DFT results

| Compound | Case | Method | Remark | ΔE_seg from a substitutional site in bulk CuAl2 (negative = attractive) [eV] |
|---|---|---|---|---|
| S at the Al site of the metastable Σ5 (310)[001] symmetric tilt boundary in θ-phase CuAl2 | replacing aluminum 0.6 Å from the grain-boundary plane, one solute atom for every 0.91 nm² | r2SCAN | not checked against measurements; the solute relaxes over 1 Å off that site | -0.61 |